| compound | space group | functional | atomic volume [Å3/atom] |
|---|---|---|---|
| Ga₂GeTe | I-42d | r2SCAN | 26.5 |